First-principles data

HSE06 hybrid DFT predicts that the (110) surface of In₂F₃ (C2/m, monoclinic) (t_film = 8.2 Å) has a calculated band gap E_g of 2.5 eV.